Calculated properties

When MeCHO adsorbed on amorphous Si3N4 with 4.3 NH2 and 4.3 NH per nm² (adsorbed as the whole molecule, 0.86 per square nanometre) is calculated with rev-vdW-DF2//r²SCAN+rVV10 (remark: not checked against measurements; one small patch, and a learned potential made the glass; the surface is metastable, as it has a lower form; at best metastable, as a reacted form is lower in r2SCAN+rVV10), the adsorption energy, negative when adsorption is favourable is -0.67 eV.
When atomic Cl adsorbed on Si-terminated C54-TiSi2(111) precovered with 8.8 Br per nm² (1.36 nm² cell) is calculated with r²SCAN+rVV10//rev-vdW-DF2 (remark: the same calculation in rev-vdW-DF2 missed its lab check on clean surfaces; the surface itself rearranges; an adsorbed state may be short-lived; the layer has a lower arrangement that the search missed; the search may have missed a lower arrangement of the layer; may include a further rebuilding of the surface; the layer is metastable), the surface binding energy of the adsorbate, E$_{b}$ (negative if bound) is -2.89 eV and the adsorption energy difference from the bare surface (positive if weaker) is 0.43 eV.
We ran HSE06-D3//r²SCAN+rVV10 on HBr adsorbed on bare monoclinic HfO2(-111) (coverage 0.76 per nm², intact) (remark: not checked against measurements; at best metastable, as a reacted form is lower in r2SCAN+rVV10) and found that its adsorption energy, negative when adsorption is favourable is -0.53 eV.
When HfF$_{4}$ adsorbed on α-cristobalite SiO$_{2}$(101) with a mixed termination of 2.4 trimethylsiloxy and 2.4 OH nm⁻² (adsorbed as the whole molecule, 0.61 per square nanometre) is calculated with RPBE-D3//r²SCAN+rVV10 (remark: not checked against measurements; distant slab atoms move, so it may depend on the cell's size; one of several forms of this termination), the adsorption energy, negative when adsorption is favourable is -0.74 eV.